DFT results

With r²SCAN+rVV10 on rescaled r²SCAN geometries, we obtain for F bound to the Nb vacancy in Nb$_4$N$_3$ (space group I4/mmm, tetragonal) (energetically preferred site on the Nb sublattice) (remark: not checked against measurements; the lowest interstitial has a host atom off its site, which may take a high barrier to reach) a log10 of the vacancy-to-host-atom ratio at which half of the fluorine is trapped at 100 °C of -28.7, a log10 of the vacancy-to-host-atom ratio at which half of the fluorine is trapped at 400 °C of -15.9 and a log10 of the vacancy-to-host-atom ratio at which half of the fluorine is trapped at 800 °C of -9.9.